AlCuTe2 (110) surface (space group I-42d, no. 122), 6.5 Å film by SevenNet-0 (machine-learned potential) => surface energy γ 0.23 J m-2
NbTaK2O6 (space group R3m, no. 160) by MACE-MPA-0 (machine-learned potential) => mixing enthalpy with respect to R3m KNbO3 and R3m KTaO3 0.857 meV atom⁻¹
Pt4MgLi (space group P-6, no. 174), Mg_Pt⁰ (next to 2 Li, 2 Mg and 8 Pt), 36-atom cell, from the pure elements by GGA-PBEsol => defect formation energy -0.55 eV
Cd2ZnMgF8 (space group Immm, no. 71) by GGA-PBE => conduction-band effective mass 0.46 m_0
Ge2BiSbTe5 (010) surface (space group Cm, no. 8), 6.1 Å film by GGA-PBEsol => surface energy γ 0.17 J m-2
Ba3NBi (space group P63/mmc), (10-10) surface, 13.5 Å film by GGA-PBE => EA 2.62 eV
CsCl-type SiRu by revPBE (remark: doubtful) => D(E) averaged from about 0.2 eV below to about 0.2 eV above EF 0.125 states/eV per atom
hcp Co (0001) surface, 15.8 Å film by DFT-LDA => D(E) averaged from about 0.2 eV below to about 0.2 eV above EF 0.925 states/eV per atom, spin polarization near EF -59.22 %, highest spin magnetic moment among all atomic sites 1.639 μB
Re2YSiC (space group Cmcm, no. 63) by GGA-PBE => D(E) averaged from about 0.4 eV below to about 0.4 eV above EF 0.490 states/eV per atom
Ba2HF3 (space group R3m, no. 160) by GLLB-SC => calculated minimum direct energy gap 8.433 eV
Si3H, two-dimensional structure, with F for the outermost H by HSE => calculated minimum direct energy gap 2.104 eV
Al12W (space group Im-3, no. 204), Al_i⁰, 26-atom cell by GGA-PBEsol => D(E) averaged from about 0.4 eV below to about 0.4 eV above EF 0.302 states/eV per atom
PbBr2 (100) surface (space group P4_2/mnm, no. 136), 10.6 Å film by GGA-PBEsol => surface energy γ 0.15 J m-2
ordered Mg0.5Zn0.5O (space group P4/mmm, no. 123) by HSE => calculated VBM–CBM gap 3.50 eV [experiment: Mg0.5Zn0.5O (alloy): band gap 4.5 eV (film, metastable solid solution)]
ScSi2NbTe8 (space group Cm, no. 8) by DFT-LDA (remark: doubtful: it includes the strain energy of another functional's geometry) => formation energy per atom -0.36 eV atom⁻¹
PtPdTe2 (11-20) surface (space group P-3m1, no. 164), 4.2 Å film by GGA-PBE => D(E) averaged from about 0.2 eV below to about 0.2 eV above EF 1.147 states/eV per atom
NiFeB2 (010) surface (space group Pmc2_1, no. 26), 11.7 Å film by GGA-PBE (remark: doubtful) => work function Φ 5.13 eV
Ga3NAs2 (100) surface (space group Imm2, no. 44), 5.6 Å film by PW91 => IP 5.11 eV
PtTi, slab model of the (100) surface, about 9 Å thick, with Au for the outermost Pt by GGA-PBE => D(E) averaged from about 0.2 eV below to about 0.2 eV above EF 1.262 states/eV per atom
Cs2GeCl6, slab model of the (111) surface, about 11 Å thick by GGA-PBE => EA 4.23 eV
ordered AlSe0.5S0.5, As_Se in a sheet, 1 in 9 by GGA-PBE (remark: doubtful) => net spin magnetisation per cell 1 μB
ordered ZnS0.5Se0.5 (space group R3m, no. 160) by r²SCAN => lattice constant a 3.906 Å, length of lattice vector c 38.33 Å
TiSnS3Se (space group P3m1), Sb substituting for Se, 1 in 4 by DFT-LDA (remark: doubtful) => substitution energy 1.71 eV
NiPd2PtSi4 (space group Pm, no. 6), Pd_Pt⁰ (site 2 of 2), 32-atom cell, from the pure elements by GGA-PBEsol => defect formation energy 0.25 eV
ReHfSi (space group P-62m, no. 189), Ga_Si (9-fold site), 11.1% Ga by r²SCAN => lattice constant a 6.955 Å, length of lattice vector c 3.375 Å, mean dopant-site bond length (CN = 9) 2.707 Å, atomic volume change ΔΩ/Ω0 0.514 %
ordered PbSe0.4Te0.6 (space group C2/m, no. 12) by GGA-PBEsol => lattice constant a 14.09 Å, lattice constant b 6.327 Å, length of lattice vector c 9.965 Å, volumetric mass density 8.329 g/cm^3, nearest-neighbor distance averaged over all atoms 3.086 Å, β angle of the conventional unit cell 134.9 °
wurtzite ZnSe, As_Se, under +2% of biaxial strain in the (0001) plane, 1 in 18 by GGA-PBEsol => lattice constant a 4.059 Å, length of lattice vector c 6.462 Å, mean dopant-site bond length (CN = 4) 2.402 Å, atomic volume change ΔΩ/Ω0 0.040 %
InAlSc3N5 (space group Imm2, no. 44) by MACE-MPA-0 (machine-learned potential) => highest Γ-point phonon frequency of the simulation cell 629.6 1/cm, mixing enthalpy with respect to Immm Sc3In2N5 and Immm Sc3Al2N5 4.925 meV atom⁻¹
FeNi (space group P4mm, no. 99), Al_Fe (site 1 of 4), 25% Al by GGA-PBEsol => D(E) averaged from about 0.4 eV below to about 0.4 eV above EF 0.842 states/eV per atom, spin polarization near EF -38.63 %, net spin magnetisation per cell 9.341 μB, highest spin magnetic moment among all atomic sites 2.714 μB
In6AsSb5 (space group Cm, no. 8) by PET-OMat-S (machine-learned potential) => Voigt–Reuss–Hill shear modulus 18.25 GPa, Young's modulus E in the Hill approximation 47.49 GPa, highest Γ-point phonon frequency of the simulation cell 186.1 1/cm, ν (Hill average) 0.301, empirically estimated Vickers hardness 2.756 GPa, polycrystalline P-wave velocity 3.454 km/s
Ca4CTeI2 (space group C2/m, no. 12) by GGA-PBE => lattice constant a 15.16 Å, lattice constant b 4.164 Å, length of lattice vector c 7.761 Å, volumetric mass density 3.815 g/cm^3, nearest-neighbor distance averaged over all atoms 2.797 Å, β angle of the conventional unit cell 100.2 °
monoclinic ZrO2 (001) surface, 8.0 Å film by rSCAN (remark: doubtful: it includes the strain energy of another functional's geometry) => surface energy γ 1.49 J m-2 [experiment: ZrO2 (monoclinic, P21/c): mean surface energy 2.9 J/m² (surface enthalpy, hydrated surface, averaged over facets, calorimetry on nanoparticles)]